compound	symmetry	system	functional	50% quantile of the κ_L-weighted phonon frequency distribution [cm-1]	90% quantile of the κ_L-weighted phonon frequency distribution [cm-1]
monoclinic AuSbSe	Cm, no. 8	temperature: 300 K	r2SCAN+rVV10	40	68
double perovskite Bi2FeCrO6	-	temperature: 300 K	r2SCAN+U	43	154
monoclinic BaMn(PO4)2	C2/m, no. 12	temperature: 600 K	r2SCAN+U	131	533
monoclinic Sc2S3	C2/m, no. 12	temperature: 300 K	r2SCAN meta-GGA	70	177